Simulation summary

When the gas-phase abstraction MoH2(EtCp)2 + CH3 → MoH2(cyclo[C(CHCH3)CHCHCHCH])(EtCp) + CH4 is calculated with ωB97X-D3(BJ), the net atomic charge of Mo in the first product by Hirshfeld partitioning is 0.36 e, the C–H internuclear separation for the new bond in the second-listed product is 1.10 angstrom, the MBO(C–H) for the new bond in the second product is 1.00 and the partial atomic charge of carbon in the second product (Hirshfeld method) is -0.17 e.